Computed values

According to r²SCAN+rVV10, Ag2HgSnTe3S (Cm) has a theoretical density of 6.44 g/cc, an energy above the lowest-energy combination of other phases of 46 meV per atom and a cohesive energy of 2.81 eV per atom.